{"formula": "cubic InP", "sg": "F4̄3m", "case": "cadmium-for-indium substitution next to a cadmium-for-indium substitution, charge -1, spin 1/2, about C2v symmetry, nucleus: P with 2 In at 2.52 Å and 2 Cd at 2.60 Å, with the most spin", "xc": "hybrid DFT (HSE06)", "remark": "probably depends on the cell's size; the isotropic part lacks core polarization", "smallest-magnitude principal value of the ³¹P hyperfine tensor [MHz]": -70.0, "middle principal phosphorus-31 HFC value by magnitude [MHz]": -72.5, "³¹P A-tensor principal component of greatest magnitude [MHz]": 277}